Computed values

PET-OMAD-S (machine-learned potential) run on Sr8CuN4 (strontium copper nitride) (space group R-3m, #166) finished: shear modulus (Hill average) = 13.83 GPa, Young's modulus (Hill average) = 35.21 GPa, elastic constant C11 = 69.19 GPa, elastic constant C12 = 23.83 GPa, elastic constant C13 = 10.25 GPa, elastic constant C33 = 30.08 GPa
vdW-DF2 run on TiNAt (space group Pmmn, #59) finished: shear modulus (Hill average) = 20.76 GPa, Young's modulus (Hill average) = 52.41 GPa, Poisson's ratio (Hill average) = 0.262
PET-OMAD-S (machine-learned potential) run on SC16 GaAs finished: shear modulus (Hill average) = 38.02 GPa, Young's modulus (Hill average) = 94.16 GPa, elastic constant C11 = 108.0 GPa, elastic constant C12 = 35.95 GPa, elastic constant C44 = 39.40 GPa, Poisson's ratio (Hill average) = 0.238 [expt.: GaAs (F-43m): shear modulus 47 GPa (polycrystal, 298 K), Poisson's ratio 0.24; GaAs (zincblende, F-43m): Young's modulus 120 GPa]
DFT (PBEsol) run on SiS2 (space group C2/m) finished: shear modulus (Hill average) = 49.27 GPa, Young's modulus (Hill average) = 119.4 GPa, Poisson's ratio (Hill average) = 0.211, longitudinal speed of sound in a polycrystal = 6.671 km/s, transverse speed of sound in a polycrystal = 4.035 km/s
MEAM (force field) run on Co-Pt compound Co8Pt (space group I4/mmm, #139) finished: shear modulus (Hill average) = 81.43 GPa, Young's modulus (Hill average) = 215.3 GPa, elastic constant C11 = 318.1 GPa, elastic constant C12 = 133.3 GPa, elastic constant C13 = 157.1 GPa, elastic constant C33 = 283.8 GPa
PET-OMat-S (machine-learned potential) run on CdBi2O6 (cadmium bismuth oxide) (space group P-31m, #162) finished: shear modulus (Hill average) = 34.50 GPa, Young's modulus (Hill average) = 91.66 GPa, elastic constant C11 = 181.8 GPa, elastic constant C12 = 101.7 GPa, elastic constant C13 = 52.72 GPa, elastic constant C33 = 94.84 GPa
PET-MAD-S 1.6 (machine-learned potential) run on CdLi5 (space group P-62m) finished: shear modulus (Hill average) = 10.86 GPa, Young's modulus (Hill average) = 27.47 GPa, elastic constant C11 = 36.39 GPa, elastic constant C12 = 15.17 GPa, elastic constant C13 = 6.72 GPa, elastic constant C33 = 45.38 GPa
PET-OMAD-S (machine-learned potential) run on MgCd6S3Se4 (space group R3m, #160) finished: shear modulus (Hill average) = 33.62 GPa, Young's modulus (Hill average) = 87.20 GPa, elastic constant C11 = 114.0 GPa, elastic constant C12 = 48.18 GPa, elastic constant C13 = 51.95 GPa, elastic constant C33 = 111.7 GPa
BEEF-vdW run on NbAlN (niobium aluminum nitride) (space group P4/nmm, #129) (remark: doubtful: the cell is unstable against strain in DFT) finished: shear modulus (Hill average) = 94.88 GPa, Young's modulus (Hill average) = 239.7 GPa, elastic constant C11 = 332.0 GPa, elastic constant C12 = 182.3 GPa, elastic constant C13 = 129.1 GPa, elastic constant C33 = 152.6 GPa
rigid-ion Morse (force field) run on SrAl2ZrO6 (strontium aluminum zirconium oxide) (space group P4/mmm, #123) finished: shear modulus (Hill average) = 86.72 GPa, Young's modulus (Hill average) = 228.2 GPa, elastic constant C11 = 263.5 GPa, elastic constant C12 = 212.3 GPa, elastic constant C13 = 142.0 GPa, elastic constant C33 = 336.2 GPa
SevenNet-l3i5 (machine-learned potential) run on Hf-Mn-Rh-Fe compound HfMnRhFe (space group P4222, #93) finished: shear modulus (Hill average) = 34.02 GPa, Young's modulus (Hill average) = 95.58 GPa, highest zone-centre vibration of the computed cell = 251.4 cm⁻¹, energy relative to the F-43m order = -17.57 meV/atom, Poisson's ratio (Hill average) = 0.405, longitudinal speed of sound in a polycrystal = 4.367 km/s
PET-MAD-S 1.6 (machine-learned potential) run on Ag6Cu (space group C2/m) finished: shear modulus (Hill average) = 29.93 GPa, Young's modulus (Hill average) = 80.93 GPa, Poisson's ratio (Hill average) = 0.352, longitudinal speed of sound in a polycrystal = 3.596 km/s, transverse speed of sound in a polycrystal = 1.718 km/s, elastic Debye temperature = 225.3 K